Task: estimate the transition-state theory on RPBE with r²SCAN+rVV10's prefactor result for a Ge adatom on Al(110) (remark: the same calculation in r2SCAN+rVV10 missed its lab check on barriers; the prefactor is assumed, and may be tenfold off).
Answer: per-path rate constant for adatom exchange with a surface atom at 25 °C 0.085 s⁻¹, per-path rate constant for adatom exchange with a surface atom at 100 °C 43 s⁻¹, per-path rate constant for adatom exchange with a surface atom at 250 °C 51000 s⁻¹ and per-path rate constant for adatom exchange with a surface atom at 400 °C 2.6e+06 s⁻¹

Task: estimate the transition-state theory on RPBE with r²SCAN+rVV10's prefactor result for a single Ru adatom on Au(111) under 1.5% of biaxial tension (remark: not checked against measurements; the prefactor is assumed, and may be tenfold off).
Answer: per-path rate constant for adatom exchange with a surface atom at 25 °C 1.1e+06 s⁻¹, per-path rate constant for adatom exchange with a surface atom at 100 °C 2.2e+07 s⁻¹, per-path rate constant for adatom exchange with a surface atom at 250 °C 6.2e+08 s⁻¹ and per-path rate constant for adatom exchange with a surface atom at 400 °C 4e+09 s⁻¹